Simulation summary

crystal  space group  functional  theoretical least direct gap [eV]
H6SiC2P2O6  #148  hybrid DFT (HSE06)  6.92